Computed values

Q: What does MACE-MPA-0 (machine-learned potential) give for a (111)-oriented surface of Sn$_{2}$Ir [Fm$\bar{3}$m] (film 14.7 angstroms in thickness)?
A: The surface energy γ is 0.71 J m-2.

Task: estimate the r2SCAN+D3(BJ)-ATM result for a (11$\bar{2}$0)-oriented surface of KO$_{3}$Br [R3m] (film 14.8 angstroms in thickness).
Answer: ionisation energy 6.72 eV

Q: What does PBE+D3(BJ) give for the Sb$_{\mathrm{W}}$ defect (site 2 of 2) in HfW$_{3}$S$_{8}$ [P$\bar{6}$m2] (substituted fraction x = 1/9)?
A: The a-axis length is 3.291 Å, the lattice constant c is 24.04 Å, the avg. dopant–NN distance (6 neighbors) is 2.623 Å and the change in average atomic volume is 2.936 %.

Task: estimate the MACE-MPA-0 (machine-learned potential) result for the V$_{\mathrm{Si}}$[0] defect (6-fold site) in GeSi$_{2}$N$_{4}$ [Imma] (28 atoms per supercell, pure elements as reference).
Answer: ΔE$_{f}$ 8.25 eV

Task: estimate the PET-MAD-S 1.6 (machine-learned potential) result for the (111) surface of alpha′-Ag3In [Pm-3m] (4.9 Å film).
Answer: surface energy γ 0.71 J m-2

Task: estimate the PBEsol result for the B$_{\mathrm{i}}$[0] defect in w-BN [P6$_{3}$mc] (36-atom simulation cell).
Answer: calculated largest gap near E$_{F}$ 1.470 eV and calculated HOMO-LUMO energy gap ΔE$_{HL}$ 0.000 eV
As measured, undoped BN (phase not stated) has a band gap of 6.4 eV (300 K, indirect).

Task: estimate the rev-vdW-DF2 result for an isolated sheet of BiSnSbTe$_{4}$ [R3m] (2-layer stack) (remark: doubtful).
Answer: workfunction 4.45 eV

Q: What does PBE give for the V$_{\mathrm{S}}$[0] defect (next to 2 Cd and 2 Co) in CoCd$_{3}$S$_{4}$ [Amm2] (32-atom simulation cell)?
A: The net μ$_{spin}$ per cell is 9.999 μ_B and the largest atomic spin magnetic moment is 2.132 μ_B.

Q: What does PBEsol give for a (110)-oriented surface of Ni$_{2}$CoFe [P4mm] (film 5.2 angstroms in thickness)?
A: The surface energy γ is 2.75 J m-2.

Task: estimate the PET-OMAD-S (machine-learned potential) result for ordered AlP$_{0.5}$As$_{0.5}$ [Pmn2$_{1}$].
Answer: formation energy from the elements -0.50 eV/atom

Q: What does PBE give for CdZn4S4Te [R3m]?
A: The a-axis length is 4.021 Å, the lattice constant c is 49.55 Å, the density is 4.523 g/cm3, the average nearest-neighbour interatomic distance is 2.407 Å and the min. internuclear distance is 2.332 Å.

Q: What does r2SCAN give for the (001) surface of CoIr2 [C2/c] (4.3 Å film) (remark: doubtful)?
A: The workfunction is 5.34 eV.

Q: What does B3LYP give for the V$_{\mathrm{Mo}}$[0] defect (site 3 of 3) in ordered W$_{0.25}$Mo$_{0.75}$S$_{2}$ [Pmm2] (24-atom simulation cell) (remark: doubtful: the moment doesn't fit the electron count, so bands are partly filled on this k-mesh)?
A: The calculated HOMO-LUMO energy gap ΔE$_{HL}$ is 0.000 eV, the net μ$_{spin}$ per cell is 1.5 μ_B and the largest atomic spin magnetic moment is 0.183 μ_B.

Task: estimate the revPBE+D3(BJ) result for AgSe$_{3}$ [Im$\bar{3}$m].
Answer: volume 20.3 Å3/atom

Q: What does PBEsol give for the (001) surface of ZnBi [Pbca] (8.3 Å film)?
A: The surface energy γ is 0.22 J m-2.

Q: What does HSE06@PBE give for a sheet of InB2N3 [R-3c] (1 layer)?
A: The calculated smallest direct gap is 4.331 eV.

Task: estimate the PBE result for the Pb$_{\mathrm{Ti}}$ defect in Ti$_{2}$ZrN$_{3}$ [I4/mmm] (substituted fraction x = 1/10).
Answer: density of states within about 0.4 eV of the Fermi energy 0.388 states/eV per atom

Q: What does PBE give for InAlPSb [Pmm2]?
A: The a-axis length is 4.247 Å, the length of lattice vector b is 4.323 Å and the lattice constant c is 6.092 Å.

Task: estimate the PBEsol result for a (101)-oriented surface of CoNb$_{4}$Si [P4/mcc] (film 3.9 angstroms in thickness).
Answer: surface energy γ 2.61 J m-2

Q: What does PBEsol give for a (11$\bar{2}$0)-oriented surface of W$_{2}$CO [P3m1] (film 4.4 angstroms in thickness)?
A: The surface energy γ is 1.71 J m-2.

Q: What does r2SCAN give for the (11-20) surface of In3Ga2P2As3 [R3m] (6.2 Å film)?
A: The surface energy γ is 0.70 J m-2.

Task: estimate the r2SCAN result for beta-Sn$_{3}$N$_{4}$.
Answer: a-axis length 8.856 Å and lattice constant c 3.440 Å

Task: estimate the PBE result for the V$_{\mathrm{Ni}}$[0] defect in NiCoSi$_{4}$ [R$\bar{3}$m] (24 atoms per supercell, pure elements as reference).
Answer: ΔE$_{f}$ 2.67 eV

Task: estimate the r2SCAN+D3(BJ)-ATM result for the Lu$_{\mathrm{Sc}}$ defect in ScSbO$_{4}$ [I$\bar{4}$] (substituted fraction x = 1/8).
Answer: substitution energy E$_{sub}$ 0.03 eV